{"compound": "4H-SiC", "system": "Zn_Si, 4H polytype, charge -1, spin 1/2, on the hexagonal site of Si, about Cs symmetry, nucleus: C with 3 Si at 1.82 to 1.83 Å and 1 Zn at 2.00 Å, 3.35 Å from the atom with the most spin, mean of 2 alike", "method": "r2SCAN on HSE06 geometries", "remark": "in a test radical the isotropic part was over 25% off the all-electron value", "isotropic HFCC for ¹³C [MHz]": 10.4, "axial component b of the carbon-13 hyperfine tensor (A∥ = a + 2b) [MHz]": 7.37}